DFT results

[PBEsol on r²SCAN geometries] m-phase HfO2(010) film between TiN(001) contacts, Si on Ti's site (0.5 Å outside the electrode's outer plane; nearest its centre are Si at 0.0 Å, O at 1.7 Å and N at 1.8 Å) in a stack (remark: atoms' shifts narrowly missed their lab check; one small model of the interface; the stack has a lower, rebuilt form): defect-induced initial-state Ti 2p core-level shift for one atom 2.9 Å from the defect center = -0.03 eV, defect-induced initial-state Ti 2p core-level shift for one atom 3.1 Å from the defect center = 0.09 eV, defect-induced initial-state O 1s core-level shift for one atom 3.1 Å from the defect center = 0.04 eV, defect-induced initial-state Ti 2p core-level shift for one atom 3.2 Å from the defect center = 0.06 eV, initial-state ΔBE(Ti 2p) due to the defect (single atom, lower ΔBE of 2 site types 3.3 Å from defect center) = -0.04 eV, defect-induced ΔEB(Ti 2p) (initial state, averaged over 2 atoms 3.3 Å from the defect center, higher of 2 distinct values there) = 0.04 eV